Computed values

clean (100) surface of TiN, reaction Zr(NMe2)4 → C8H23N4Zr* + H* (by C-H scission, on the surface's metal atoms; Zr(NMe2)4 = tetrakis(dimethylamido)zirconium), A = 1.16 nm² per cell | optB88-vdW//r2SCAN+rVV10 (remark: not checked against measurements) | ΔE_r for forming the adsorbed products from the non-interacting reactants -2.82 eV